According to HISS, Y2C electride [R-3m] (+1.5% shear strain between [11-20] and [1-100]) has a computed energy gap of 0.0 eV. As measured, unstrained Y2C (R-3m) has a band gap of 0 eV (metallic, no gap).
According to evGW@r2SCAN, InSbSe3 [Cmc21] (uniaxial [100] strain of -3%) has a computed energy gap of 1.0 eV. In the lab, unstrained InSbSe3 (α, orthorhombic) shows a band gap of 1.1 eV.
At the HSE06 level, Ta3Ru [P4/mmm] shows a computed energy gap of 0.0 eV.
According to HSE06, scheelite-type yttrium vanadate (uniaxial [001] strain of -2%) has a computed energy gap of 4.4 eV. When unstrained YVO4 (I41/amd) is measured, the band gap is 3.8 eV.
At the HSE06 level, MnCo7 [Fm-3m] shows a computed energy gap of 0.0 eV.
According to DSH, CaBeF4 [I41/a] has a computed energy gap of 14.4 eV.
At the r2SCAN level, MgZnSi2As4 [Pc] shows a computed energy gap of 1.5 eV.
At the HSE06 level, GaAlPSb [Pmm2] (+3% biaxial (010) strain at constant perpendicular cell length) shows a computed energy gap of 0.6 eV.
According to LDA, monoclinic gallium sesquioxide (15 GPa) has a computed energy gap of 2.8 eV. As measured, Ga2O3 (C2/m) at ambient pressure has a band gap of 4.9 eV (bulk).
According to DSH, MgCd2S2Te [P3m1] ((0001) in-plane biaxial strain of +4.5%) has a computed energy gap of 1.7 eV.
According to r2SCAN+D4, dimagnesium tricarbide (Mg2C3) [C2/m] (uniaxial [001] strain of +2.4%) has a computed energy gap of 1.6 eV.
At the HSE06 level, InGa2BAs4 [Pmm2] shows a computed energy gap of 0.8 eV.